First-principles data

Q: What does DFT (PBEsol) give for fcc Cu Σ3(111)[1-10] symmetrical tilt grain boundary with Ta solute (one solute atom per 0.66 nm²) (remark: the same calculation in r2SCAN missed its lab check)?
A: The segregation energy from a substitutional site in bulk Cu (negative if bound) (most stable site) is 0.00 eV.

Task: estimate the HSE06 on r²SCAN geometries result for an In atom (bonded to 6 O at 2.08 to 2.31 Å) in amorphous oxide with a metal composition of In:Ga:Zn = 2:1:2 (defect-free, quenched sample 3) (remark: such values missed their lab check, which had only other elements; a learned potential made the glass).
Answer: quadrupole coupling C_Q of ¹¹⁵In 127 MHz

Task: estimate the B3LYP-D4/C-PCM result for acidic Si–O hydrolysis (cluster: Si(OH)3-OSi(OH)3, model for: SiO2, etchant: aq. H3O⁺) (1 further explicit water, etchant at 1 mol/L, associative path) (remark: this method missed its lab check; with so few waters the separated reactants lie too high, so the etchant seems too reactive).
Answer: Gibbs energy rise at 25 °C (between the two points that set ωB97M-V's barrier) 92.7 kJ/mol

Q: What does r²SCAN+rVV10 give for a short-circuited metal-ferroelectric-metal capacitor of P4mm PbTiO3(001) with RuO2-terminated SrRuO3(001) as the metal (17 cation planes thick, ending in PbO, cubic perovskite SrRuO3 strained to fit the film, abrupt single-domain model, with Ba in place of all the outermost cations at its top interface, polarized toward the top interface, planes counted from the interface that the polarization points away from) (remark: not checked against measurements)?
A: The mean cation Bader charge in cation plane 7 is 1.44 e, the mean cation Bader charge in cation plane 8 is 2.32 e, the mean cation Bader charge in cation plane 9 is 1.44 e, the mean cation Bader charge in cation plane 10 is 2.32 e, the mean cation Bader charge in cation plane 11 is 1.44 e and the mean cation Bader charge in cation plane 12 is 2.32 e.

Q: What does B2GP-PLYP-D3(BJ)//ωB97X-D3(BJ) give for gaseous IrH2Cl2⁺ (triplet, cation of: dichlorodihydridoiridium) (remark: the singlet is spin-contaminated, so the true gap is probably about twice this)?
A: The electronic energy of the singlet relative to the triplet is 0.96 eV.

Q: What does HSE06-D3(BJ)//r²SCAN+rVV10 give for the reaction O-H* + HfCp2Me2 → O-Hf(C5H5)2Me* + CH4 (HfCp2Me2 = bis(cyclopentadienyl)dimethylhafnium) at a full inhibitor layer of acetic acid (bound by AcOH + OH* → C2H3O2* + H2O; 3.4 per nm²) on a-SiO2 with an OH site density of 4.1 sites/nm² (1.45 nm² cell) (remark: not checked against measurements; a spectator ligand has slipped on or left its metal; one patch of a glass that a learned potential made; the slab has a lower form)?
A: The reaction energy (from the separated reactants to the adsorbed products) is -0.63 eV and the reaction energy (from the separated reactants to the separated products) is -0.47 eV.

Q: What does harmonic transition-state theory on RPBE//rev-vdW-DF2 give for the surface reaction CH2CCH* + O* ⟶ CHCCH* + OH* on the Ru(10-11) slab?
A: The log10 of the forward rate constant in s⁻¹ (200 °C, per site at unit coverages) is -1.2, the log10 of the forward rate constant in s⁻¹ (300 °C, per site at unit coverages) is 1.3, the log10 of the forward rate constant in s⁻¹ (400 °C, per site at unit coverages) is 3.1 and the log10 of the backward rate constant in s⁻¹ (300 °C, per site at unit coverages) is 2.7.

Task: estimate the rev-vdW-DF2 result for atomic F adsorbed on Ir(211) precovered with 11.0 O per nm² (1.09 nm² cell) (remark: the search may have missed a lower arrangement of the layer).
Answer: net Bader charge on the adsorbate -0.55 e, work function change on adsorption 0.23 eV and highest harmonic wavenumber of the adsorbate 367 cm-1

Task: estimate the r²SCAN+rVV10 result for the reaction Ti-O + H2 → Ti-H + H-O of one molecule with one Ti-O bond in TiO2 with an amorphous structure (at one 1.82 Å bond picked for a low product, with the attacked Ti bonded to 5 O, and the leaving O to 2 Ti at an angle of 146° to the bond) (remark: a learned potential made the glass; other bonds change too).
Answer: zero-point correction to the energy of the molecule beside the bond before it reacts (relative to the free gas and the empty glass) 0.22 eV

Task: estimate the scalar-relativistic LDA result for the isolated neutral Si–Xe diatomic system (lowest electronic state found, head-on collision, by centre-of-mass energy) (remark: not checked against measurements).
Answer: distance of closest approach (at 1 eV) 2.191 Å, distance of closest approach (at 3 eV) 1.995 Å, distance of closest approach (at 10 eV) 1.720 Å, distance of closest approach (at 30 eV) 1.438 Å, distance of closest approach (at 100 eV) 1.100 Å and distance of closest approach (at 300 eV) 0.813 Å

Q: What does r²SCAN+rVV10 give for rock salt Al0.83Sc0.17N with Gd on 4.17% of the cation sites (stress-free, one quasi-random Al38Sc8Gd2N48 cell)?
A: The effective coordination number of N is 5.8 and the mean bond length of N is 2.077 Å.

Task: estimate the DFT (r2SCAN) result for the Mg_Si defect in β-Si3N4 (charge 0, Cs symmetry, local vibrational mode: the 5th highest of 6, mostly of atoms other than the defect's Mg, in a phonon gap).
Answer: share of the mode's kinetic energy (on an N 1.92 Å from the defect's Mg, the higher in share of 2 such) 0.48, share of the mode's kinetic energy (on the defect's Mg) 0.10, share of the mode's kinetic energy (on a nearby Si, the higher in share of 2 such) 0.08, share of the mode's kinetic energy (on a nearby Si, the lower in share of 2 such) 0.08 and share of the mode's kinetic energy (on an N 1.92 Å from the defect's Mg, the lower in share of 2 such) 0.03

Task: estimate the PBEsol ΔSCF on r²SCAN+rVV10 geometries result for a C atom (in C5MoO5; bonded to O and Mo, and to Pt of the surface; one of 3 alike) of the adsorbed product of the step Mo(CO)6 → Mo(CO)5* + CO* on uncovered (111) face of platinum (coverage 0.94 per nm²) (remark: its lab check passed, but had no case like this; the program warned about the relaxation's electronic state; the product may have lower forms).
Answer: core-level C 1s binding energy (from the Fermi level, calibrated to one measured line) 285.53 eV

Task: estimate the DFT-LDA result for polar orthorhombic (Pca21) Hf0.5Zr0.5O2 with La on 6.25% of the cation sites and compensating vacancies on 1.56% of the O sites ((111) film at +1% biaxial strain, one quasi-random Hf15Zr15La2O63 cell) (remark: not checked against measurements).
Answer: lattice constant a 5.242 Å, lattice constant b 5.044 Å and lattice constant c 5.078 Å

Task: estimate the PBEsol on HSE06 geometries result for the O_C–V_C center in 4H-SiC (4H polytype, charge -1, spin 1/2, on the hexagonal site of C and the quasi-cubic site of C, about Cs symmetry).
Answer: net spin on all the C atoms 0.33 electrons, net spin on all the O atoms 0.03 electrons and net spin on all the Si atoms 0.64 electrons

Q: What does r²SCAN-D4 on a saddle from the learned potential OrbMol-v2 give for the gas-phase reaction MoO2Br2 + HOSiH2OSiH2OH → MoO2(OSiH2OSiH2OH)Br + HBr (path: proton relay through the neighboring OH; second reactant: a molecular model of a pair of neighbouring silanols; surface modeled: silica) (remark: not checked against measurements; DFT didn't confirm this saddle; the direct proton transfer may be lower)?
A: The transition-state electronic energy relative to the separated reactants (singlet path) is 22.1 kJ/mol.

Q: What does DFT (r2SCAN) give for the N_O–W_In center in InGaZnO4 in P2/m, monoclinic (with its cations ordered, in its lowest form at each charge) (remark: not checked against measurements)?
A: The relaxation volume (charge +1, Fermi level at the valence band top) is 0.6 Å³ and the relaxation volume (charge +1, Fermi level at the conduction band bottom) is 3.8 Å³.

Q: What does ωB97M-V//PBE0-D3(BJ) give for gaseous Cu(OiPr)?
A: The ground-state spin multiplicity is 1.

Task: estimate the HSE06 ΔSCF on r²SCAN+rVV10 geometries result for a Cl atom (bonded to Si of the surface; one of 2 alike) of reacted Cl2 (split into 2 × Cl (on Si)) on Si(100)-(2×1) with the dangling bond of every dimer atom saturated by one H (coverage 0.85 per nm²) (remark: other products may be lower).
Answer: core-level Cl 2p3/2 binding energy (from the vacuum level of the adsorbate-free surface, calibrated to one measured line) 203.86 eV

Q: What does RPBE//rev-vdW-DF2 give for H transfer from adsorbed cyclo[CH2CH2CH2CH2CH2] to the Si-terminated RhSi(011) surface (MnP type, indexed with b < a < c) to form adsorbed cyclo[CH2CH2CH2CH2CH]?
A: The energy of the transition state relative to the gas-phase reactant is 1.51 eV.

Task: estimate the HSE06 on r²SCAN+rVV10 geometries result for (Sc, Ta)-codoped t-ZrO2 (P42/nmc) with dopants on 3.12% and 3.12% of cation sites, respectively (stress-free, one quasi-random Zr30ScTaO64 cell) (remark: not checked against measurements).
Answer: highest filled level relative to the polar Pca21 phase's (aligned at the anions) -0.19 eV and lowest empty level relative to the polar Pca21 phase's (aligned at the anions) 0.12 eV

Task: estimate the DFT (r2SCAN) result for an O atom (neighbours Zn at 2.00 Å (which has 5 O), Zn at 2.05 Å (4 O), In at 2.10 Å (5 O), In at 2.12 Å (5 O); H at 2.23 Å; 2.23 Å from the defect) at interstitial H (charge -1; as H on metal; nearest metals Ga at 1.6 Å, Zn at 1.9 Å, Zn at 2.3 Å, In at 3.0 Å and Zn at 3.2 Å) in amorphous oxide with a metal composition of In:Ga:Zn = 1:1:2 (remark: not checked against measurements; a learned potential made the glass; usually not the lowest form at this charge; includes a lasting rearrangement of the glass; without the cell's charged background, about 0.2 eV higher per unit of positive charge; with the core hole its sign may differ).
Answer: initial-state O 1s binding-energy shift (relative to its element's mean in the defect-free film) 0.07 eV and initial-state O 1s binding-energy shift (relative to the same atom without the defect) -0.76 eV

Q: What does ωB97M(2)//PBE0-D3(BJ) give for the gas-phase reaction ZrBr3 → ZrBr2 + Br (remark: not checked against measurements; a ground state's spin is unsure)?
A: The reaction enthalpy at 298 K is 443.4 kJ/mol.

Q: What does optB86b-vdW on r²SCAN geometries give for Rh on Al's site in Al3Sc in Pm-3m (remark: not checked against measurements)?
A: The solution energy (against bulk Rh and bulk Al) is -1.21 eV.